DFT results

The (10-1) surface of wollastonite (CaSiO3) (space group P-1) (ending in O (out of Ca2O) over 2 Ca (out of Ca2O) and O) was studied in r²SCAN, where its specific surface energy equals 0.91 J/m2. Within r²SCAN, YAl (010) (space group Cmcm, orthorhombic) (Y termination above Al) is found to have a specific surface energy of 0.83 J/m2. AuRuF₆ (112̄0) (space group R3̄, rhombohedral) (F termination above F) was studied in r²SCAN, where its specific surface energy equals 0.17 J/m2. ordered Ba₀.₈Ca₀.₂S (101̄4) (space group R3̄m, rhombohedral) (S termination above Ba, S and Ba) was studied in r²SCAN+rVV10, where its specific surface energy equals 0.74 J/m2. The (11-20) surface of rhombohedral BaBiO3 (space group R-3) (ending in O over O and O) was studied in r²SCAN, where its specific surface energy equals 0.65 J/m2. Within r²SCAN, the (101̄) surface plane of Li₃NbO₄ (lithium orthoniobate) (space group P2/c, monoclinic) (Li₃NbO₄ termination above Li₃NbO₄) is found to have a specific surface energy of 0.86 J/m2. Within r²SCAN, Ca₂BiPtO₆ (111) (space group P2₁/c, monoclinic) (O termination above 3 O) is found to have a specific surface energy of 0.90 J/m2. La₃Si₂ (110) (space group P4/mbm, tetragonal) (a half-occupied layer of La termination above La) was studied in r²SCAN, where its specific surface energy equals 0.95 J/m2. Within r²SCAN, the (101) surface of Zr4NbGa3 (space group I4/mcm) (ending in Zr over Ga) is found to have a specific surface energy of 1.91 J/m2. The (041) surface of TiTe5 (space group Cmcm) (ending in Te over Te, half a plane of Ti, Te, 2 Te, Te and 2 Te) was studied in r²SCAN+rVV10, where its specific surface energy equals 0.25 J/m2. Within r²SCAN+rVV10, the (001) surface of LuOBr (space group P4/nmm) (ending in Br over Lu) is found to have a specific surface energy of 0.15 J/m2. Ca₂ZrO₄ (111) (space group Pbam, orthorhombic) (2 O termination above CaO) was studied in r²SCAN, where its specific surface energy equals 1.17 J/m2. Within r²SCAN, β′-NbRu (001) (a half-occupied layer of Ru termination above Nb) is found to have a specific surface energy of 2.45 J/m2. The (110) surface plane of ZrCl₄ (zirconium tetrachloride) (space group P2/c, monoclinic) (Cl termination above Cl) was studied in r²SCAN+rVV10, where its specific surface energy equals 0.12 J/m2. Within r²SCAN, the (0001) surface of SrIn3 (space group P63/mmc) (ending in SrIn3 over SrIn3) is found to have a specific surface energy of 0.59 J/m2. AlSiO₃(OH) phase Egg (001) (O termination above SiH) was studied in r²SCAN, where its specific surface energy equals 1.58 J/m2. Ca₂NiWO₆ (001) (space group P2₁/c, monoclinic) (a half-occupied layer of Ca₂O₂ termination above 2 O) was studied in r²SCAN+U, where its specific surface energy equals 1.42 J/m2. The (001) surface plane of Ca₂V₂O₇ (calcium pyrovanadate) (space group P1̄, triclinic) (O termination above O and CaO) was studied in r²SCAN, where its specific surface energy equals 0.56 J/m2. Within r²SCAN, the (20-1) surface of Cr2TiS4 (space group C2/m) (ending in S over Cr) is found to have a specific surface energy of 0.49 J/m2. Sr₃AsN (121) (space group Pnma, orthorhombic) (Sr (out of 4 Sr) termination above 3 Sr (out of 4 Sr) and Sr) was studied in r²SCAN+rVV10, where its specific surface energy equals 0.92 J/m2. Within r²SCAN, the (100) surface plane of ZnSiO₃ (zinc metasilicate) (space group Ibam, orthorhombic) (a half-occupied layer of Zn termination above 2 O) is found to have a specific surface energy of 0.88 J/m2. Within r²SCAN, Mg₂PtSi (101̄1) (space group P6₃/mmc, hexagonal) (Mg termination above MgSi) is found to have a specific surface energy of 1.07 J/m2. vacancy-ordered double perovskite cesium chloroplatinate (111) (Cs termination above 3 Cl) was studied in r²SCAN+rVV10, where its specific surface energy equals 0.18 J/m2. Within r²SCAN, UPd₂Ge₂ (001) (space group I4/mmm, tetragonal) (a half-occupied layer of U termination above Ge) is found to have a specific surface energy of 1.40 J/m2.